Calculated properties

At the r²SCAN+rVV10 level, GaLaF (space group R-3m) shows a cell volume per atom of 20.3 Å³/atom.